formula; space group; system; theory; result
WNi6Sb; Pmm2; 121Sb Mössbauer spectrum; r2SCAN meta-GGA; "Sb Mössbauer isomer shift with respect to InSb 3.91 mm/s; quadrupole coupling eQV_zz at the Sb site -0.61 mm/s; Vzz(Sb) 1.38 ×10²¹ V/m²; Sb quadrupolar asymmetry parameter ηQ 0.95"
Pd7Pt2Ga2; Imm2, #44; -; r2SCAN meta-GGA; "dNN(Pd–Ga) 2.55 angstrom; dNN(Pt–Ga) 2.65 angstrom; dNN(Pd–Pt) 2.71 angstrom; shortest Pd–Pd bond length 2.72 angstrom"
K5SbO4Br2; Amm2, #38; -; HSE06 hybrid DFT; "theoretical smallest direct band-gap energy Eg,dir 3.82 eV; theoretical Eg^SOC 3.62 eV; theoretical lowest direct bandgap including spin-orbit interaction 3.76 eV"
Fe2MnAl; Immm, #71; -; r2SCAN meta-GGA; density of electronic states at εF 0.59 per eV per atom